formula; space group; case; functional; remark; ionization energy [eV]
orthorhombic CaCl2O4; Ccce, no. 68; isolated sheet, thickness of 2 layers; r2SCAN+D3(BJ); -; 4.94
trigonal AlGeO3; P-31m, no. 162; (11-20) facet, 9.7 Å thick film; HSE06 hybrid DFT; -; 8.58
rhombohedral KRhSe2; R3m, no. 160; (11-20) facet, 7.7 Å thick film; mBEEF; -; 3.96
monoclinic AgBS2; P21, no. 4; (001) facet, 14.2 Å thick film; r2SCAN meta-GGA; doubtful: this method may have relaxed the cell to another structure than the given one; 5.45
ordered Zr0.5Ti0.5I2; -; neutral Ti antisite on the Zr site in a sheet, supercell of 36 atoms; HLE16; -; 5.56
monoclinic Ag2O6TeZn2; C2/m, no. 12; (010) facet, 9.2 Å thick film; DFT (PBEsol); -; 5.21
cubic Cs2F6IrK; Fm-3m, no. 225; (110) facet, 9.6 Å thick film; HSE06 hybrid DFT; -; 5.05
orthorhombic CuK2NbSe4; Fddd, no. 70; (010) facet, 6.7 Å thick film; r2SCAN meta-GGA; -; 4.65
CaTlBr3; P21/m; sheet, 1 layer; DFT-LDA; -; 6.62
tetragonal LaO2TeY; I4mm, no. 107; (100) facet, 8.0 Å thick film; HSE06 hybrid DFT; -; 3.12
orthorhombic O3SnZn; Pnc2, no. 30; (010) facet, 3.9 Å thick film; r2SCAN meta-GGA; -; 6.37
Ga5AlN3As3; P31m; (10-10) surface, 5.3 Å film; vdW-DF-cx; -; 5.08
monoclinic ordered In0.5Ga0.5P0.75As0.25; Cm, no. 8; (010) facet, 10.1 Å thick film; DFT (PBEsol); -; 5.24
tetragonal Br4CoCu2; I-42m, no. 121; (101) facet, 9.9 Å thick film; r2SCAN+rVV10; -; 5.75
Al4P2AsSb; P3m1; (11-20) surface, 6.0 Å film; BEEF-vdW; -; 5.43
K2Ag2GeSe4; Fddd; (010) surface, 10.2 Å film; r2SCAN meta-GGA; -; 5.30
β-Ca3N2; -; (10-10) facet, 3.5 Å thick film; sX-LDA; -; 2.63
monoclinic GeSSe; P21/c, no. 14; isolated sheet, 1-layer slab; HSE06+D3; -; 6.71
MgTl2SiSe4; I-42m; (100) surface, 4.0 Å film; DFT (PBEsol); -; 5.67
NaCdAs; F-43m; (110) surface, 4.6 Å film; SCAN+rVV10; -; 3.52
cubic CrH6Sc2; Fm-3m, no. 225; (111) facet, 7.5 Å thick film; HSE06 hybrid DFT; -; 3.50
rhombohedral Br2Cd; R-3m, no. 166; isolated sheet, thickness of 2 layers; HSE06+D3; -; 8.09
orthorhombic Cd2SeTe2Zn; Cmc21, no. 36; (100) facet, 19.8 Å thick film; r2SCAN+D3(BJ)-ATM; -; 5.61
InAl2As3; Cc; (010) surface, 12.3 Å film; SOGGA; -; 5.09